## In3 Ir1 Pt1 Ti3(10-10) surface (space group P-6), top layer TiIn, then In and Ir
DFT-r2SCAN results
workfunction: 4.1 eV